Computed values

- ZnO in I4/m: PBEsol (remark: doubtful) εs 8.0; vs expt.: ZnO (P63mc): static permittivity = 8.84 (compressional-mode transducer orientation)
- TlHfS2Cl in P21/m, +3% strain applied along the [010] axis: r2SCAN εs 24.1
- HgZn2Se3 in C2: PBEsol (remark: doubtful) εs 19.8
- Cu4ZrS4 in I-42m, -0.8% isotropic strain within the (110) plane: r2SCAN εs 9.8
- RbKLi2Se2 in P4mm, +3% isotropic strain within the (110) plane: r2SCAN εs 8.9
- Ba2ScAuO6 in Fm-3m: r2SCAN εs 22.9
- half-Heusler YNiSb, -1.2% isotropic strain within the (001) plane: PBEsol (remark: doubtful) εs 20.9
- SrCaPd2O6 in Amm2: r2SCAN (remark: doubtful) εs 15.2
- Au3NbTe4 in P-43m: PBEsol (remark: doubtful) εs 12.3
- CsLaS2 in R3m: r2SCAN εs 12.2
- Na2InGaSe4 in I-4: PBEsol εs 9.1
- AgCuAl2O4 in P-6m2: LDA+U εs 9.6